Computed values

the reaction Si2H6* + Cl* → SiH3SiH2* + HCl* on Si-terminated IrSi(011) (axes b < a < c) precovered with 8.9 Cl per nm² (1.57 nm² cell) was studied in optB88-vdW//rev-vdW-DF2 (remark: the same calculation in rev-vdW-DF2 missed its lab check on clean surfaces' barriers; it binds differently on the clean surface), where its difference in gas-referenced transition-state energy between the covered and clean surfaces (covered − clean) equals 1.17 eV.